DFT results

* InBAl2Sb4 in I-4: HSE06 computed E<sub>g</sub> 1.09 eV